formula & symmetry & system & method & remark & result \\
\hline
Nb$_{4}$N$_{5}$(001) slab & I4/m & 4.3 Å film & GGA-PBEsol & doubtful: it includes the strain energy of another functional's geometry & surface energy 1.4 J/m² \\
Mn & Fm$\bar{3}$m & C$_{i}^{0}$, 27-atom cell, from the pure elements & optB88-vdW & doubtful: it includes the strain energy of another functional's geometry & formation energy -0.2 eV \\